Calculated properties

* tetragonal P42/nmc HfO₂ with La substituting 12.5% of the cation sites and charge-compensating vacancies on 3.12% of the O sites, coherent with the (001) plane of the polar phase at -2% biaxial strain, in its own most stable orientation, one SQS supercell (Hf₂₈La₄O₆₂): r²SCAN+rVV10 (remark: the tetragonal cell is distorted, and is tetragonal only on average) density 10.037 g/cm³, effective polar phonon frequency 247 cm-1
* Si-terminated PtSi(011) with one Pt atom 4.0 Å below the surface replaced by Sb, axis convention b < a < c: rev-vdW-DF2 (remark: metastable, as a structure with a displaced host atom lies lower) height of Sb above the clean surface's top atoms -3.87 Å, displacement of Sb from the lattice site 0.19 Å, distance from Sb to the nearest Si 2.60 Å, distance from Sb to the nearest Pt 2.84 Å, Bader charge of Sb 0.31 e, largest displacement of a host atom 0.35 Å
* the gas-phase ion-pair formation e⁻ + WO2I → WO2⁺ + I⁻ + e⁻: B2GP-PLYP-D3(BJ)//ωB97X-D3(BJ) (remark: not checked against measurements) thermochemical threshold energy at 0 K 9.29 eV
* pristine RuAl (110) facet, surface Ru atom (bonded to 6 Al and 4 Ru, and to Cl of the adsorbate; level with the adsorbate-free surface's top heavy atom; one of 2 alike) beside reacted HfCl4 (split into Cl3Hf (on Al and Ru) and Cl (on Al and Ru)), coverage = 1.00/nm2: r²SCAN+rVV10 (remark: other products may be lower) shortest bond length Ru-Al 2.52 Å, longest bond length Ru-Al 2.68 Å, shortest bond length Ru-Ru 2.92 Å, longest bond length Ru-Ru 3.05 Å, bond length Ru-Cl (to the adsorbate) 2.48 Å
* a-InGaZnO₄ at a low density of 5.24 g/cm³, O atom (bonded to 1 In and 2 Ga; 3.96 Å from the defect) at an O vacancy holding two H (charge +2; as one H on metal and a hydroxyl; the missing O was bonded to 2 Ga and 1 Zn; nearest metals Ga at 1.9 Å, Ga at 1.9 Å, Zn at 2.6 Å, In at 3.6 Å and Ga at 3.8 Å): HSE06 on r²SCAN geometries (remark: such values missed their lab check; a learned potential made the glass) quadrupole coupling C_Q of ¹⁷O 5.69 MHz
* Si(100)-(2×1), with one H on each dimer atom, Zn atom (in CH3Zn; bonded to C, and to Si of the surface) of reacted ZnMe2 (split into CH3Zn (on Si) and CH3 (on Si)), coverage 0.85 per nm²: r²SCAN ΔSCF on r²SCAN+rVV10 geometries (remark: not checked against measurements; other products may be lower) core-level Zn 2p3/2 binding-energy shift (relative to Zn bonded to 2 C in gaseous ZnMe2) -1.37 eV, initial-state part of the Zn 2p3/2 shift (relative to Zn bonded to 2 C in gaseous ZnMe2) 0.75 eV, final-state (screening) part of the Zn 2p3/2 shift (relative to Zn bonded to 2 C in gaseous ZnMe2) -2.12 eV
* an O vacancy in amorphous In-Ga-Zn oxide (In:Ga:Zn = 3:1:1), 168-atom sample no. 5: DD-PBE0 + transition-state theory with r²SCAN prefactors (remark: a learned potential made the glass; not checked against measurements; corrected for the glass's own relaxation) log10 of the defect's diffusivity in cm²/s (at 100 °C, Fermi level at the conduction band minimum, with trapping at charge 0) -18.3, log10 of the defect's diffusivity in cm²/s (at 200 °C, Fermi level at the conduction band minimum, with trapping at charge 0) -14.7, log10 of the defect's diffusivity in cm²/s (at 300 °C, Fermi level at the conduction band minimum, with trapping at charge 0) -12.3, log10 of the defect's diffusivity in cm²/s (at 400 °C, Fermi level at the conduction band minimum, with trapping at charge 0) -10.7
* gaseous SiBr2I, name: dibromoiodosilyl radical: ωB97X-D3(BJ) Hirshfeld charge on the Si atom 0.19 e, Hirshfeld charge on each Br atom -0.08 e, Hirshfeld charge on the I atom -0.04 e, Hirshfeld spin population on the Si atom 0.60, Hirshfeld spin population on each Br atom 0.12, Hirshfeld spin population on the I atom 0.16